Simulation summary

When the cesium gallium arsenide Cs3GaAs2 (C2/c) is calculated with PBEsol, the average electron effective mass is 0.25 m_0.